Computed values

Q: What does r2SCAN+rVV10 give for the reaction Zr-O-H* + TiCl4 → Zr-O-TiCl3* + HCl (next cycle's ligand exchange; following O-H* + ZrCl4 → O-ZrCl3* + HCl and then O-ZrCl3* + H2O → O-ZrCl2(OH)* + HCl and then O-ZrCl2(OH)* + H2O → O-ZrCl(OH)2* + HCl and then O-ZrCl(OH)2* + H2O → O-Zr(OH)3* + HCl; the grafted Zr is bonded to one O and one OH of the surface) on α-cristobalite SiO2(101) with 4.9 single silanols per nm² (1.63 nm² cell) (remark: other bonds change too)?
A: The computed band gap E_g of the thin slab with surface states at the transition-state geometry is 3.24 eV and the computed electronic gap of the thin slab model with its surface states following the reaction and release of any volatile product is 3.53 eV.

Task: estimate the HSE06 on r2SCAN+rVV10 geometries result for polar orthorhombic (Pca21) Hf0.5Zr0.5O2 with Ga on 12.5% of the cation sites and compensating vacancies on 3.12% of the O sites (clamped to the polar phase's (001) plane at +2% biaxial strain, in its own lowest orientation, one quasi-random Hf14Zr14Ga4O62 cell) (remark: not checked against measurements).
Answer: computed energy band gap (counting any defect levels) 5.4 eV

Task: estimate the LAK on r2SCAN geometries result for a Ga atom (with a share of the trapped electrons; neighbours O at 1.83, 1.86 and 1.91 Å; nearest metal Ga at 2.63 Å; 1.59 Å from the defect) at an O vacancy (charge 0; the missing O was bonded to 3 Ga; nearest metals Ga at 1.4 Å, Ga at 1.6 Å, Ga at 2.0 Å, Zn at 3.4 Å and Ga at 3.5 Å) in amorphous Ga-Zn-O with Ga:Zn = 2:1 (remark: such values missed their lab check; a learned potential made the glass).
Answer: ⁷¹Ga quadrupolar coupling constant C_Q 14.7 MHz and EFG asymmetry parameter η 0.33

Q: What does optB88-vdW//rev-vdW-DF2 give for C6H6(ad) → cyclo-CCHCHCHCHCH(ad) + H(ad) on platinum (111) (remark: not checked against measurements)?
A: The reaction energy with each species adsorbed separately is 1.01 eV.

Task: estimate the HSE06 ΔSCF on r2SCAN+rVV10 geometries result for an O atom (in C5H7O2; bonded to C, and to 2 Zr of the surface) of reacted acetylacetone (enol) (split into C5H7O2 (on Zr) and H (on O)) on clean monoclinic ZrO2(001) surface (adsorption density 0.93 nm⁻²) (remark: not checked against measurements; the surface is metastable, as it has a lower form; other products may be lower).
Answer: O 1s core-electron binding energy (CEBE) shift referenced to O attached to C in an isolated Hacac molecule 0.75 eV

Q: What does r2SCAN+rVV10 on rescaled rev-vdW-DF2 geometries give for a substitutional Pt impurity at a lattice site 4.4 Å beneath the (10-11) surface of Ru (remark: the same calculation in rev-vdW-DF2 missed its lab check on pure metals)?
A: The energy to replace one ruthenium atom with platinum using the elemental solids as reservoirs is -0.03 eV.

Q: What does DFT (r2SCAN) give for bismuth diffusion by exchange with a vacancy in Ti2AlN (P63/mmc, No. 194) (Al-site substitutional–vacancy pair, vacancy also on the Al site)?
A: The m_Bi at the TS is 0 μB, the defect relaxation volume in the saddle-point configuration is 7.6 Å³, the minimum Bi-Ti distance at the transition state is 2.85 Å and the minimum Bi-Al distance at the transition state is 2.86 Å.

Q: What does DFT (r2SCAN) give for a defect pair of substitutional silicon on the boron site and a boron vacancy (SiB–VB) in c-boron arsenide (at the global minimum of its migration energy profile) (remark: not checked against measurements)?
A: The relaxation volume (charge state -2, electron reservoir at the VBM) is 11.4 Å³ and the V_rel (q = -2, E_F = CBM) is 13.7 Å³.

Task: estimate the ωB97M-V//ωB97X-D3(BJ) result for the gas-phase formation of Sn(OH)4 and HCl from Sn(OH)3Cl and H2O by protonolysis.
Answer: Eckart-barrier tunneling enhancement factor at the highest saddle point at 100 °C 1, Eckart-barrier tunneling enhancement factor at the highest saddle point at 200 °C 1, Eckart-barrier tunneling enhancement factor at the highest saddle point at 300 °C 1 and Eckart-barrier tunneling enhancement factor at the highest saddle point at 400 °C 1

Q: What does r2SCAN+rVV10 give for baddeleyite-type (P21/c) HfO2 with Sr substituting 3.12% of the cations, dopant-compensating vacancies on 1.56% of the O sites and additional uncompensated vacancies on 3.12% of the O sites (zero pressure, one Hf31SrO61 SQS)?
A: The average Bader charge per Sr atom is 1.52 e, the average Bader charge per Hf atom is 2.64 e and the average Bader charge per O atom is -1.37 e.

Q: What does RPBE//r2SCAN+rVV10 give for the reaction HF(g) → F(surface) + 1/2 H2(g) on (11-20) face of 4H-SiC, initially bare, after uptake of 3.7 F per square nanometre (periodic surface cell, 1.07 nm² in area) (remark: r2SCAN+rVV10 missed its lab check on metals)?
A: The mean ΔE_rxn from zero up to this coverage is -1.41 eV.

Task: estimate the DFT (r2SCAN) result for AlN (P63mc) at a doping level of 3.0×10²¹ cm⁻³ (6.25% substitution of Al by Ge) (neutral dopants on a regular lattice, r2SCAN cell of the dopant-free crystal, SOC off) (remark: not checked against measurements).
Answer: computed bandgap of the undoped material 4.882 eV